Ni2AuSn4 (R-3m), at 8 GPa | r2SCAN | cell volume per atom: 18 Å3/atom
WCrOs (Imma) | MS-B86bl | cell volume per atom: 14 Å3/atom